Computed values

YSbS3 [No. 62] | r²SCAN | net magnetic moment μ 0.00 Bohr magnetons per atom
MgTiP2O8 [No. 12] | r²SCAN | net magnetic moment μ 0.00 Bohr magnetons per atom